Calculated properties

- Mo self-diffusion along the Σ5 (001) twist grain boundary in bcc Mo: DFT (PBEsol) (remark: the same calculation in r2SCAN missed its lab check) activation enthalpy of diffusion in the [310] direction, including any defect formation enthalpy 1.94 eV, activation enthalpy of diffusion in the [-130] direction, including any defect formation enthalpy 1.94 eV, minimum activation energy over directions, referenced to bulk diffusion -2.28 eV
- As diffusion within the Σ5 symmetric tilt grain boundary with (210) boundary plane and [001] tilt axis in fcc Cu: RPBE (remark: the same calculation in r2SCAN missed its lab check; may depend on the cell's width) activation enthalpy of diffusion in the [1-20] direction, including any defect formation enthalpy 0.98 eV, minimum activation energy over directions, referenced to bulk diffusion -0.61 eV, ΔQ + E_seg for the direction of lowest activation energy, with ΔQ = Qgb − Q_bulk -1.18 eV